transition-state theory on HSE06-D3(BJ)//r2SCAN+rVV10 predicts that the reaction O-H* + GeH4 → O-GeH3* + H2 on amorphous SiO2 with 4.1 OH per nm² (1.45 nm² cell, gas at 10 Pa) (remark: r2SCAN+rVV10 missed its lab check on sticking probabilities; one patch of a glass that a learned potential made; the adsorbed and transition states count from slightly different forms of the surface; the slab has a lower form) has an Arrhenius activation energy of the reaction from the adsorbed state at 250 °C of 1.77 eV and a log10 of the surface reaction rate constant relative to the adsorbed state, k in s⁻¹, T = 250 °C of -5.8.